First-principles data

Crystal & Space group & System & Method & Remark & ΔH$_{f}$ [eV atom⁻¹] \\
\hline
AlAsBN & P$\bar{6}$m2 & - & PET-OMat-S+D3(BJ) (machine-learned potential) & - & -0.2 \\
ordered GaP$_{0.25}$As$_{0.5}$Sb$_{0.25}$ & R3m & - & PET-MAD-S 1.6 (machine-learned potential) & - & -0.4 \\
Ba3PtCrO6 & C2/c & - & PBE+U & - & -2.4 \\
HoIn$_{2}$Mn$_{9}$ & P6$_{3}$/mmc & - & GGA-PBE & - & 0.1 \\
Cl$_{2}$CuLi & P4/mmm & - & GGA-PBE & - & -1.0 \\
NbSSe & P$\bar{6}$m2 & ordered, space group P$\bar{6}$m2, 5% unlike pairs & GGA-PBE & doubtful: it includes the strain energy of another functional's geometry & -1.0 \\
Hf2TiSiO8 & I-4m2 & - & r2SCAN meta-GGA & doubtful: it includes the strain energy of another functional's geometry & -3.5 \\
CoRuSi$_{4}$ & R$\bar{3}$m & - & GGA-PBE & - & -0.3 \\
CaS$_{2}$ & I4/mmm & - & PBE+D4 & - & -1.3 \\
Ba$_{2}$O$_{9}$SrZr$_{3}$ & Pmm2 & - & MACE-MPA-0 (machine-learned potential) & - & -3.4 \\
ReSSe & P6$_{3}$mc & - & PBE+D3(BJ) & - & -0.2 \\
O$_{8}$TiV$_{3}$ & Cmmm & - & GGA-PBEsol & - & -2.6 \\